First-principles data

r2SCAN+rVV10 predicts that Fd-3m Mg2GeO4(111) on Immm Li2PdO2(011) has an interfacial dipole shift of -0.43 eV. HSE06+SOC predicts that electrons in Si(CN2)2 [Pn-3m] has a thermopower S with 1e+18 carriers/cm³ at 300 K of -672 μV/K, a thermopower S with 1e+19 carriers/cm³ at 300 K of -476 μV/K, a thermopower S with 1e+20 carriers/cm³ at 300 K of -295 μV/K and a thermopower S with 1e+21 carriers/cm³ at 300 K of -130 μV/K.